First-principles data

Crystal  Space group  Method  Atomic volume [Å^3/atom]
In4ClF3  R3  r2SCAN+rVV10  22.9
Re20Zn3Al7  P4/mmm  r²SCAN  14.2